{"compound": "gadolinium antimonide(001) surface", "space_group": "Fm-3m, No. 225", "system": "9.2 Å film", "method": "LDA", "vacuum work function [eV]": 4.15}
{"compound": "SrCu₂Sb₂(110) surface", "space_group": "P4/nmm, No. 129", "system": "6.8 Å film", "method": "WC", "vacuum work function [eV]": 3.90}